Simulation summary

H2* dissociation to 2 H* on NiSi(111) (Ni/Si termination, 6.9 Cl/nm² precoverage), slab area 1.16 × 10⁻¹⁴ cm² per cell; harmonic transition-state theory on rev-vdW-DF2 (remark: this method missed its lab check on clean surfaces' barriers; the layer rearranges into a higher form than its reference, and a lower one may exist; DFT didn't follow the whole path); log10 of the reverse rate constant in s⁻¹ at 300 °C, per site at unit coverages 10.0
the reaction CH3OH* → CH3* + OH* on Mo(110) precovered with 2.3 acac per nm², 1.75 nm² cell, acac: acetylacetonate; harmonic transition-state theory on rev-vdW-DF2 (remark: this method missed its lab check on clean surfaces' barriers; the layer rearranges into a lower form than its reference; the layer has a lower arrangement that the search missed; the barrier may be too low, as DFT didn't follow the whole path); log10 of the reverse rate constant in s⁻¹ at 300 °C, per site at unit coverages -11.1